[HISS] (11-20)-oriented ordered Mg0.25Cd0.5Hg0.25Te surface (R3m), 9.2 Å thick layer: ionization potential = 6.0 eV